| Compound | Symmetry | Case | Theory | Remark | Result |
|---|---|---|---|---|---|
| orthorhombic BaBF5 | Pmn21 | Ge on the B site (Ge(B)), 1 in 4 | r²SCAN+rVV10 | - | net spin magnetisation per cell 1 Bohr magnetons; largest on-site spin moment 0.389 Bohr magnetons |
| Fr2CrSe2 | Ibam | Cu substituting for Cr, 1 in 6 | GGA-PBEsol | - | lattice constant a 7.456 Å; b-axis length 14.51 Å; cell length c 6.649 Å; mean dopant-site bond length (CN = 4) 2.490 Å; per-atom volume change ΔV/V_0 -1.090 % |
| hexagonal Na3Ca3AlP4 | P63mc | neutral native P interstitial (P(i)), 44-atom cell, from the pure elements | MACE-MPA-0 (machine-learned potential) | - | formation energy 0.77 eV |
| monoclinic Ca4Cu2S5O | C2/m | - | HSE06 hybrid DFT | doubtful: it includes the strain energy of another functional's geometry | formation energy -1.56 eV per atom |
| triclinic CuBiMo2O8 | P1 | neutral native Bi interstitial (Bi(i)), 36-atom cell | GGA-PBEsol | - | calculated energy gap between occupied and unoccupied states 0.000 eV |
| TaNO | I41md | (110) surface, 9.7 Å film | HSE06 hybrid DFT | - | E_vac − E_CBM 3.82 eV |
| orthorhombic Ta3Mo | Pmma | (001) surface, 9.2 Å film | SCAN+rVV10 | - | DOS near E_F (about ±0.2 eV) 1.008 states/eV per atom |
| CoPt3 | Pm-3m | Sn substituting for Pt, 1 in 24 | GGA-PBEsol | - | lattice constant a 3.843 Å; mean dopant-site bond length (CN = 12) 2.746 Å; per-atom volume change ΔV/V_0 0.934 % |
| B3 MgSe | - | W on the Mg site (W(Mg)), 1 in 27 | r2SCAN meta-GGA | - | lattice constant a 5.947 Å; mean dopant-site bond length (CN = 4) 2.579 Å; per-atom volume change ΔV/V_0 -0.022 % |
| monoclinic Hf2Ta3Sb4 | Cm | - | MS1 | - | DOS near E_F (about ±0.4 eV) 0.579 states/eV per atom |
| orthorhombic CuSiO3 | Pmma | Mg on the Si site (Mg(Si)), 25% Mg | optB86b-vdW | not the ground state | net spin magnetisation per cell 1.999 Bohr magnetons; largest on-site spin moment 0.294 Bohr magnetons |
| orthorhombic Cu2O3 | Fdd2 | (010) surface, 8.9 Å film | LDA+U | - | E_vac − E_CBM 7.02 eV |